Calculated properties

| Compound | Case | Method | Remark | Maximum potential energy along the trajectory relative to the perfect crystal [eV] |
|---|---|---|---|---|
| N4 Si3 | primary knock-on nitrogen atom, β-Si₃N₄ structure, PKA off the threefold axes with 3 Si neighbors, 182-atom supercell, 0 K, recoil direction ~3° from [0001] and 34° from the direction to a bonded neighbor, impact parameter 0.1 Å with the N atom 2.9 Å ahead, single trajectory, PKA energy 20.6 eV | r²SCAN | not checked against measurements | 16.65 |